Compound; Symmetry; Case; Functional; WF [eV]
Co₂NiPt₃; C2/m, no. 12; (001)-oriented surface; DFT-r2SCAN; 4.98
AcNiC2; Pmc21; (110) surface, no spin; DFT-r2SCAN; 2.43
Pd20In4B3; P-3m1; (10-11) surface; DFT-r2SCAN; 4.80
ReIrSi₂; P2₁, no. 4; (101)-oriented surface; DFT-r2SCAN; 5.33